DFT results

The reaction MoO2Cl2 → MoO2Cl* + Cl* at a full inhibitor layer of CF3COOH (bound by CF3COOH → C2OF3* + O* + ½ H2; 3.9 per nm²), less one molecule per cell, on pristine Mo(110) (1.54 nm² cell, gas at 10 Pa) was studied in transition-state theory on optB88-vdW//r2SCAN+rVV10 (remark: not checked against measurements; no saddle was found; the product can fall back, so it assumes a further step that takes 1 s; the products lie above the transition state; with estimated vibrations), where its lg(r_net / s⁻¹) per site, competing pathways excluded, T = 250 °C equals -4.6, its lg(r_net / s⁻¹) per site, competing pathways excluded, T = 400 °C equals -4.0 and its lg(r_net / s⁻¹) per site, competing pathways excluded, T = 550 °C equals -5.6.
Within transition-state theory on rev-vdW-DF2//r2SCAN+rVV10, the reaction O-H* + AlMe2(OiPr) → O-AlMe(OiPr)* + CH4 (AlMe2(OiPr) = isopropoxodimethylaluminium) at a full inhibitor layer of (dimethylamino)trimethylsilane (bound by SiMe3(NMe2) + H* → SiC3H9* + C2H7N; 2.7 per nm²), less one molecule per cell, on amorphous Al2O3 with 7.2 OH per nm² (1.11 nm² cell, gas at 10 Pa) (remark: not checked against measurements; one patch of a glass that a learned potential made; the slab has a lower form; with estimated vibrations) is found to have a lg(r_net / s⁻¹) per site, competing pathways excluded, T = 150 °C of 4.4, a lg(r_net / s⁻¹) per site, competing pathways excluded, T = 250 °C of 4.3 and a lg(r_net / s⁻¹) per site, competing pathways excluded, T = 350 °C of 4.3.
Within transition-state theory on optB88-vdW//r2SCAN+rVV10, the reaction O-H* + Zr(NMe2)4 → O-Zr(NMe2)3* + HNMe2 (Zr(NMe2)4 = tetrakis(dimethylamido)zirconium) at a full inhibitor layer of bis(dimethylamino)dimethylsilane (bound by SiMe2(NMe2)2 + H* → SiC4H12N* + C2H7N; 2.1 per nm²) on a-SiO2 (4.1 OH/nm²) (1.45 nm² cell, gas at 10 Pa) (remark: not checked against measurements; one patch of a glass that a learned potential made; the slab has a lower form; with estimated vibrations) is found to have a lg(r_net / s⁻¹) per site, competing pathways excluded, T = 150 °C of -1.1, a lg(r_net / s⁻¹) per site, competing pathways excluded, T = 250 °C of -1.9 and a lg(r_net / s⁻¹) per site, competing pathways excluded, T = 350 °C of -2.4.
The reaction Si-H* + SiMe3(NMe2) → Si-NMe2* + SiHMe3 (SiMe3(NMe2) = (dimethylamino)trimethylsilane) on Si(100)-(2×1), with one H on each dimer atom (1.18 nm² cell, gas at 10 Pa) was studied in transition-state theory on ωB97M-V//r2SCAN+rVV10 (remark: r2SCAN+rVV10 missed its lab check on sticking probabilities; with estimated vibrations), where its lg(r_net / s⁻¹) per site, competing pathways excluded, T = 150 °C equals -14.7, its lg(r_net / s⁻¹) per site, competing pathways excluded, T = 250 °C equals -12.5, its lg(r_net / s⁻¹) per site, competing pathways excluded, T = 350 °C equals -10.9 and its lg(r_net / s⁻¹) per site, competing pathways excluded, T = 450 °C equals -9.8.